crystal	system	functional	remark	result
amorphous SiO2 surface with 4.1 OH groups per nm²	band of the bend of OH bonded to Si (mixed with the bend of OH bonded to Ru and Si; Si-O stretch of OH bonded to Si; the higher in wavenumber of 2 such; one mode per cell) at the reacting site before the step O-H* + O-Ru(C5H5)* → (O)2Ru* + CpH (earlier: RuCp2 binds at O-H and loses Cp as CpH), simulation cell of 1.5 nm²	DFT (PBEsol)	such values missed their lab check in r2SCAN+rVV10; one small patch, and a learned potential made the glass	harmonic wavenumber 983 cm-1
clean monoclinic HfO2(-111) surface	one impact of a neutral 50 eV Ar atom, incident at 75° from the normal, on a line that passes 0.52 Å from O at the top and 1.84 Å from Hf 0.9 Å below the top, slab at 0 K	r2SCAN molecular dynamics	one trajectory, not a mean	greatest depth of the Ar (below the host's highest atom, negative above it) -0.90 Å; closest approach of the projectile to any Hf atom 2.51 Å; closest approach of the projectile to any O atom 1.45 Å; greatest recoil energy of any of the slab's O atoms 15.99 eV; greatest recoil energy of any of the slab's Hf atoms 2.12 eV